{"compound": "Ni2AgSi", "space_group": "P4/mmm", "system": "(110) surface, 5.8 Å film", "method": "HSE06", "work function Φ [eV]": 4.40}
{"compound": "S2 Sn1 Te2 W1", "space_group": "Cm, #8", "system": "sheet, 2L", "method": "HSE06", "remark": "doubtful", "work function Φ [eV]": 5.43}
{"compound": "Al1 Rh1 Ru1 Si1", "space_group": "F-43m, #216", "system": "(110)-oriented surface, slab thickness = 8.3 Å", "method": "LDA", "work function Φ [eV]": 5.16}
{"compound": "FrAlGe", "space_group": "P4/nmm", "system": "(101) surface, 7.9 Å film", "method": "PBEsol", "work function Φ [eV]": 1.96}
{"compound": "C5 Hf4 V1", "system": "(001) film, ~11 Å thick ({100} of the parent cubic lattice), outermost C replaced by Ge", "method": "PBEsol", "work function Φ [eV]": 4.27}
{"compound": "Ag1 Ni2 Sn1", "space_group": "Ama2, #40", "system": "(010)-oriented surface, slab thickness = 9.6 Å", "method": "HSE06", "work function Φ [eV]": 4.52}
{"compound": "Co6 Ru1", "space_group": "R-3, #148", "system": "(10-11)-oriented surface, slab thickness = 12.4 Å", "method": "PBEsol", "work function Φ [eV]": 4.52}
{"compound": "As1 Hf2 Ni1 P1", "space_group": "P6_3/mmc, #194", "system": "(10-10)-oriented surface, slab thickness = 13.0 Å", "method": "LDA", "work function Φ [eV]": 3.90}
{"compound": "Ti4C2O", "space_group": "C2/m", "system": "(001) surface, 13.9 Å film", "method": "r2SCAN+D3(BJ)", "work function Φ [eV]": 4.52}
{"compound": "Rb4IrO4", "space_group": "C2/m", "system": "(010) surface, 9.7 Å film", "method": "PBEsol", "work function Φ [eV]": 2.99}
{"compound": "Au4 Pt1 Y5", "space_group": "P4/mmm, #123", "system": "(101)-oriented surface, slab thickness = 10.4 Å", "method": "PBEsol", "work function Φ [eV]": 3.64}
{"compound": "Fe5PtPd4", "space_group": "P4/mmm", "system": "(101) surface, 10.6 Å film", "method": "r2SCAN", "work function Φ [eV]": 4.32}
{"compound": "Al2 Co1 Ti1", "space_group": "R-3m, #166", "system": "(11-20)-oriented surface, slab thickness = 4.1 Å", "method": "HSE06", "work function Φ [eV]": 3.99}
{"compound": "Mg3 Y1 Zn3", "space_group": "P6_3/m, #176", "system": "(0001)-oriented surface, slab thickness = 11.4 Å", "method": "r2SCAN+D3(BJ)-ATM", "work function Φ [eV]": 3.82}
{"compound": "Rh1 Sn4", "space_group": "Ccce, #68", "system": "(110)-oriented surface, slab thickness = 11.1 Å", "method": "LDA", "work function Φ [eV]": 4.45}
{"compound": "Sr2Ni2Sn2N", "space_group": "C2/m", "system": "(010) surface, 8.3 Å film", "method": "PBEsol", "work function Φ [eV]": 3.71}